DFT results

second transition state in the aqueous oxidation of the Si-Si bond of SiH2(OH)-SiH2OH (a cluster model of silicon) by peracetic acid, 3 further explicit waters, etchant at 1 mol/L, multistep oxidation; at this point: Si-O forms, Si-Si breaks and O-O breaks
functional: ωB97M-V/SMD//B3LYP-D4
Wiberg bond order between the central Si and the leaving Si: 0.75
IAO atomic charge at the Si centre: 0.92 e
partial charge on the leaving silicon from intrinsic atomic orbital analysis: 0.79 e

the first transition state in the aqueous oxidation of the Si-Si bond of Si(SiH3)2(OH)-SiH3 (a cluster model of silicon) by H2O2, 6 further explicit waters, etchant at 1 mol/L, multistep oxidation; at this point: Si-O forms and 2 H transfers
functional: ωB97M-V/SMD//B3LYP-D4
Wiberg bond order between the central Si and the leaving Si: 0.96
IAO atomic charge at the Si centre: 0.52 e
partial charge on the leaving silicon from intrinsic atomic orbital analysis: 0.37 e
Wiberg bond order of the Si–O bond being formed: 0.10